formula & space group & case & method & remark & result \\
\hline
WMoSe4 & P-6m2 & -1.5% uniaxial strain along [0001] & PBE+D3(BJ) & - & strain-induced change in total energy 1.104 meV/atom; axial stress under uniaxial loading (tensile positive) -1.120 GPa \\
LiInHf$_{2}$O$_{6}$ & R3 & under uniaxial strain of -1% in the [0001] direction & MACE-MPA-0 (machine-learned potential) & - & strain-induced change in total energy 0.585 meV/atom; axial stress under uniaxial loading (tensile positive) -1.495 GPa \\
Ga$_{2}$Al$_{2}$Sb$_{3}$P & P3m1 & under biaxial strain of -1.5% in the (0001) plane & HSE06 & doubtful: it includes the strain energy of another functional's geometry & strain-induced change in total energy 8.194 meV/atom \\
wurtzite cuprous chloride & - & +2% strain along [1$\bar{1}$00], no Poisson relaxation & GFN1-xTB (tight binding) & - & strain-induced change in total energy 1.962 meV/atom; axial stress under uniaxial loading (tensile positive) 1.494 GPa \\